We ran LAK on vanadium phosphide (VP2) (space group C2/m, monoclinic) (r²SCAN geometry, b < c < a setting) and found that its resistivity times electron mean free path (same λ for all states, from the directional mean of the conductivity) is 104 ×10⁻¹⁶ Ω m². When C14 YOs2 (space group P63/mmc, hexagonal) is calculated with TASK (remark: not checked against measurements; the lattice has imaginary phonons at 295 K in one or more functionals), the resistivity–mean free path product for transport along a, constant-λ approximation is 13.0 ×10⁻¹⁶ Ω m², the c-axis ρ₀λ figure of merit in the constant-mean-free-path approximation is 7.81 ×10⁻¹⁶ Ω m² and the ρλ averaged over directions at constant λ is 10.7 ×10⁻¹⁶ Ω m². When HfOsP (space group P-62m) is calculated with HSE06 (remark: not checked against measurements; the lattice has imaginary phonons at 295 K in one or more functionals), the resistivity–mean free path product for transport along a, constant-λ approximation is 28.4 ×10⁻¹⁶ Ω m², the c-axis ρ₀λ figure of merit in the constant-mean-free-path approximation is 10.0 ×10⁻¹⁶ Ω m² and the ρλ averaged over directions at constant λ is 17.6 ×10⁻¹⁶ Ω m². We ran PBEsol on the Ni-Sn compound Ni3Sn4 (space group C2/m, monoclinic) (remark: not checked against measurements) and found that its ρλ product (constant mean free path), xx, along a is 19.3 ×10⁻¹⁶ Ω m², its ρ_yy λ along b in the constant-mean-free-path approximation is 10.2 ×10⁻¹⁶ Ω m², its (ρλ)_zz, constant mean free path is 17.2 ×10⁻¹⁶ Ω m², its (ρλ)_xz, constant mean free path is 4.99 ×10⁻¹⁶ Ω m² and its ρλ averaged over directions at constant λ is 13.8 ×10⁻¹⁶ Ω m².